Computed values

| crystal | symmetry | functional | ΔEf [eV per atom] |
|---|---|---|---|
| RbAuC2 | P42/mmc | r2SCAN | 0.1 |
| Zn2Ge2Sb3P | C2 | MACE-MPA-0 (machine-learned potential) | 0.0 |
| LaMo₂Si₂C | No. 123 | r2SCAN | -0.5 |
| FeSe₄ | No. 12 | r2SCAN | -0.1 |